Calculated properties

initially clean, unterminated 4H-SiC(11-20) after adsorbing 14.9 nm⁻² of H, lateral cell area of 1.07 nm² by r2SCAN+rVV10 => mean Bader charge before the modification (surface C bonded to 1 H of the added atoms) -2.76 e, mean Bader charge after the modification (surface C bonded to 1 H of the added atoms) -2.21 e, mean length of the intact back bonds to Si before the modification (surface C bonded to 1 H of the added atoms) 1.793 Å, mean length of the intact back bonds to Si after the modification (surface C bonded to 1 H of the added atoms) 1.870 Å
initially bare Ru(10-10), after adsorbing 26.2 F per nm², 0.92 nm² cell by r2SCAN+rVV10 (remark: a rebuilt layer, which a real surface needn't reach; its electronic state is in doubt; r2SCAN+rVV10's magnetism here may be an artefact) => mean Bader charge before the modification (surface Ru bonded to 1 F of the added atoms) 0.03 e, mean Bader charge after the modification (surface Ru bonded to 1 F of the added atoms) 0.25 e, mean length of the intact back bonds to Ru before the modification (surface Ru bonded to 1 F of the added atoms) 2.660 Å, mean length of the intact back bonds to Ru after the modification (surface Ru bonded to 1 F of the added atoms) 2.642 Å